Calculated properties

SrIrGa2 in P63/mmc; DFT-r2SCAN; stiffness matrix element C11 164 GPa; stiffness matrix element C12 99.2 GPa; stiffness matrix element C13 29.1 GPa; stiffness matrix element C33 105 GPa; stiffness matrix element C44 29.4 GPa